compound  symmetry  method  result
BiIn2Ca8  #12  r2SCAN  shear modulus G 13.8 GPa; Young's modulus E 35.0 GPa; Poisson's ratio ν 0.27; crystallographic density Dx 3.37 g/cm3; bulk modulus −V(∂P/∂V) 23.1 GPa; universal anisotropy index (5G_V/GR + KV/KR − 6) 2.8
AlInSrS4  #63  r²SCAN+rVV10 shifted to the HSE06 gap  calculated onset energy in excess of the band gap Eg 0.56 eV; direct absorption edge (α = 10 μm⁻¹) 4.23 eV; optical absorption coefficient for vertical transitions at a wavelength of 589 nm 0.00 per μm; ideal PCE at 0.5 μm absorber thickness (direct transitions only) 3.3 %
AgRbB2Br8  #148  r²SCAN+rVV10  highest ν_NQR(B) 0.063 MHz
Pu2BaCl8  #8  r²SCAN+U  centroid of the occupied Cl 3p PDOS (E_VBM = 0) -2.76 eV
BiPt5Pd  #123  r2SCAN  C_abs/V of a small sphere in water (400–700 nm) 14 μm²/μm³; C_abs/V of a small sphere in water (700–1350 nm) 3.0 μm²/μm³
Re2KCsO8  #166  HSE06  calculated bandgap energy 5.95 eV
Ru5Zr4Y  #123  r2SCAN  formation energy -0.66 eV per atom
Al4ZnBa2Ge3  #115  r2SCAN  imaginary part of the interband dielectric function at 0.5 eV 36; imaginary part of the interband dielectric function at 0.75 eV 35; imaginary part of the interband dielectric function at 1 eV 30; imaginary part of the interband dielectric function at 1.25 eV 29; imaginary part of the interband dielectric function at 1.5 eV 24; imaginary part of the interband dielectric function at 2 eV 22